When As<sub>N</sub> in wurtzite GaN (charge +1, spin 1/2, about C1 symmetry, nucleus: Ga with 3 N at 1.92 to 1.93 Å and 1 As at 2.28 Å, 2.28 Å from the atom with the most spin) is calculated with r2SCAN on HSE06 geometries (remark: the isotropic part lacks core polarization; in a test radical the isotropic part was over 25% off the all-electron value), the A<sub>iso</sub>(⁶⁹Ga) is -47.5 MHz and the axial hyperfine coupling constant b of ⁶⁹Ga (with A∥ = a + 2b) is 1.41 MHz.
We ran r2SCAN on HSE06 geometries on the F<sub>i</sub>-Si<sub>Ga</sub> complex in InGaZnO<sub>4</sub> in P2/m, No. 10 (Ga and Zn ordered in rows, charge +1, spin 1/2, about C1 symmetry, nucleus: Ga with 5 O at 1.87 to 2.13 Å, 3.58 Å from the atom with the most spin) (remark: a lower, rearranged state exists; the isotropic part lacks core polarization; in a test radical the isotropic part was over 25% off the all-electron value) and found that its A<sub>iso</sub>(⁶⁹Ga) is -33.8 MHz and its axial hyperfine coupling constant b of ⁶⁹Ga (with A∥ = a + 2b) is 3.19 MHz.